Computed values

WC run on C15 ScAl2, +4.5% biaxial strain parallel to (001), zero out-of-plane strain finished: density of states within about 0.2 eV of the Fermi level = 0.642 states/eV per atom, energy relative to the unstrained cell = 47.55 meV/atom, mean in-plane stress, positive in tension = 8.448 GPa